Calculated properties

Task: estimate the r2SCAN result for ScTa(PO4)2(SO4) (Cc).
Answer: D_calc 3.43 g cm⁻³, formation energy ΔE_cp relative to the most competing phases 17 meV per atom and E_coh 5.86 eV/atom

Task: estimate the r2SCAN+rVV10 result for Ba3Pt4Sb4 (Immm).
Answer: D_calc 9.40 g cm⁻³, formation energy ΔE_cp relative to the most competing phases 39 meV per atom, E_coh 4.80 eV/atom and density of states at the Fermi level 0.32 per eV per atom

Task: estimate the r2SCAN+rVV10 result for CaSn4Te5 (I4/mmm).
Answer: D_calc 6.00 g cm⁻³, formation energy ΔE_cp relative to the most competing phases 10 meV per atom and E_coh 3.46 eV/atom

Task: estimate the r2SCAN result for Pd13Te2 (P-1).
Answer: D_calc 11.43 g cm⁻³, formation energy ΔE_cp relative to the most competing phases 19 meV per atom, E_coh 4.00 eV/atom and density of states at the Fermi level 0.65 per eV per atom

Q: What does HSEsol give for LiGe26Te27 (Fm-3m)?
A: The D_calc is 6.40 g cm⁻³ and the formation energy ΔE_cp relative to the most competing phases is 30 meV per atom.

Q: What does HSEsol give for Mg15SnTe8S8 (C2) (no spin)?
A: The D_calc is 3.33 g cm⁻³.

Task: estimate the r2SCAN result for CaRuO4 (P-1).
Answer: D_calc 4.45 g cm⁻³, formation energy ΔE_cp relative to the most competing phases 14 meV per atom and E_coh 5.10 eV/atom

Task: estimate the r2SCAN result for Tb2GaTe (Cmcm).
Answer: D_calc 8.03 g cm⁻³, formation energy ΔE_cp relative to the most competing phases 7 meV per atom and density of states at the Fermi level 0.63 per eV per atom

Task: estimate the r2SCAN+rVV10 result for Hg3In2Se5S (R3).
Answer: D_calc 6.77 g cm⁻³, formation energy ΔE_cp relative to the most competing phases 34 meV per atom and E_coh 2.61 eV/atom

Task: estimate the r2SCAN result for Nb3Ga2 (P4/mbm).
Answer: D_calc 8.30 g cm⁻³, formation energy ΔE_cp relative to the most competing phases -34 meV per atom, E_coh 5.44 eV/atom and density of states at the Fermi level 0.37 per eV per atom

Task: estimate the r2SCAN+rVV10 result for BaPb3Te4 (R-3m).
Answer: D_calc 7.25 g cm⁻³, formation energy ΔE_cp relative to the most competing phases 23 meV per atom and E_coh 3.57 eV/atom

Q: What does r2SCAN+rVV10 give for Sr2ZnAsN (P4/mmm)?
A: The D_calc is 5.10 g cm⁻³, the formation energy ΔE_cp relative to the most competing phases is 155 meV per atom, the E_coh is 3.55 eV/atom and the density of states at the Fermi level is 0.15 per eV per atom.

Q: What does r2SCAN give for Rh3B (Cmcm)?
A: The D_calc is 11.06 g cm⁻³, the formation energy ΔE_cp relative to the most competing phases is 20 meV per atom, the E_coh is 5.82 eV/atom and the density of states at the Fermi level is 0.96 per eV per atom.

Q: What does r2SCAN give for Sc5Cu2Sb (I4/mcm)?
A: The D_calc is 4.80 g cm⁻³, the formation energy ΔE_cp relative to the most competing phases is 16 meV per atom, the E_coh is 4.27 eV/atom and the density of states at the Fermi level is 1.03 per eV per atom.

Task: estimate the r2SCAN+rVV10 result for AlSbSe3 (Cmc21).
Answer: D_calc 4.65 g cm⁻³, formation energy ΔE_cp relative to the most competing phases 32 meV per atom and E_coh 3.54 eV/atom

Task: estimate the r2SCAN result for Bi8CoSi7O28 (P1).
Answer: D_calc 6.40 g cm⁻³, formation energy ΔE_cp relative to the most competing phases 64 meV per atom and E_coh 5.17 eV/atom